- CNCl in Pmmn: optB86b-vdW magnetic moment per atom 0.00 μ_B/atom